trigonal Y₃SbP₂ (#164) / r²SCAN / yttrium 4d occupation number per atom 1.9 / antimony 5s occupation number per atom 1.5 / normalized first moment of the occupied Sb 5s projected density of states about EF -8.91 eV / antimony 5p occupation number per atom 3.8 / normalized first moment of the occupied Sb 5p projected density of states about EF -1.99 eV / phosphorus 3p occupation number per atom 4.0